First-principles data

InCuPd2 (space group No. 123)
functional: HSE
elastic stiffness coefficient c13: 120.0 GPa
elastic stiffness coefficient c33: 184.0 GPa
elastic stiffness coefficient c44: 74.87 GPa
Poisson's ratio (Voigt–Reuss–Hill average): 0.326
speed of sound (longitudinal, polycrystalline): 4.506 km s⁻¹
v_t (polycrystal): 2.288 km s⁻¹

Sc4SbS2 (space group Cmcm), -4.5% biaxial strain in the (001) plane, other dimensions held
functional: HISS
density of states within about 0.4 eV of the Fermi energy: 0.345 states/eV per atom
energy difference ΔE with respect to the unstrained lattice: 61.43 meV per atom
mean in-plane stress (negative in compression): -12.01 GPa

Cu6Ag (space group No. 166)
functional: BEEF-vdW
density of states within about 0.2 eV of the Fermi energy: 0.317 states/eV per atom

SrHfTeO6 (space group P312)
functional: N12
ΔE_f: -2.39 eV atom⁻¹

ordered Hf0.75Ti0.25P (space group No. 156)
functional: BEEF-vdW
ΔE_f: -1.24 eV atom⁻¹

AgMoCl6 (space group No. 148), +1% strain applied along the [1-100] axis
functional: PET-OMat-S (machine-learned potential)
volume per atom: 25.5 Å³/atom

IBr3 (space group No. 2)
functional: DFT-LDA
average electron effective mass: 0.46 m₀

MgSiO3 post-perovskite (space group Cmcm)
functional: EV93
average electron effective mass: 0.39 m₀